First-principles data

Q: What does r2SCAN-D4/SMD//B3LYP-D4 with 12 explicit outer waters give for [Ce(H2O)8]3+ + C3H6NO3- = [Ce(C3H6NO3)(H2O)6]2+ + 2 H2O (aqueous) (ligand, in any protonation state: L-serinate) (remark: the same calculation in ωB97M-V/SMD missed its lab check; the method's mean absolute error on like measurements is 2.9 log units; Ce's f orbital was held fixed, which can move it by several kJ/mol)?
A: The log10 K_assoc at T = 25 °C is 7.1.

Q: What does RPBE//r2SCAN+rVV10 give for the etch step (*O)2SiF2 + H(g) → (*O)SiF2• + *OH (H• breaking the Si-O back bond, from the O side; once the site has reacted with 1 HF) on amorphous SiO2 with a surface OH concentration of 4.1 × 10¹⁴ cm⁻² (initial bond lengths of one Si at the site: Si–F 1.57, 1.58 Å and Si–O 1.60, 1.61 Å, 1.61 Å bond cleaved, 1.45 nm² cell) (remark: not checked against measurements; one patch of a glass that a learned potential made; one site of one small amorphous model; the surface is metastable, as it has a lower form)?
A: The binding energy of the reactant to the surface (negative if bound) is 0.12 eV.

Q: What does PBEsol on r2SCAN geometries give for indium substituting for nitrogen (In_N) in AlTi2N in P63/mmc (remark: not checked against measurements)?
A: The dissolution energy of In with bulk In and N2 as reference states is 10.61 eV.

Q: What does PBEsol on HSE06 geometries give for Al on Ga's site next to Mn on Ga's site in wurtzite GaN in P63mc (charge 0, spin 2, about Cs symmetry, nucleus: Ga with 4 N at 1.95 Å, 3.18 Å from the atom with the most spin, mean of 2 alike) (remark: the isotropic part lacks core polarization)?
A: The A_iso(⁶⁹Ga) is 19.5 MHz and the ⁶⁹Ga anisotropic hyperfine parameter b (A∥ = a + 2b) is 0.96 MHz.